DFT results

Pd3Te2 (space group No. 63), r2SCAN structure, axes a < c < b
functional: r2SCAN+SOC
product of bulk resistivity and electron mean free path for current along a, with constant mean free path: 12.2 ×10⁻¹⁶ Ω m²
ρ₀λ product along b (constant mean free path approximation): 22.2 ×10⁻¹⁶ Ω m²
c-axis ρ₀λ figure of merit in the constant-mean-free-path approximation: 11.0 ×10⁻¹⁶ Ω m²
ρ×λ figure of merit (constant mean free path, from the isotropic average of the conductivity tensor): 13.8 ×10⁻¹⁶ Ω m²